Computed values

cubic perovskite caesium magnesium chloride | PBEsol | polycrystalline Poisson's ratio ν (Hill average) 0.244 | polycrystalline longitudinal sound velocity 4.345 km/s | speed of sound (shear waves, polycrystal) 2.527 km/s | Debye temperature from elastic constants 283.9 K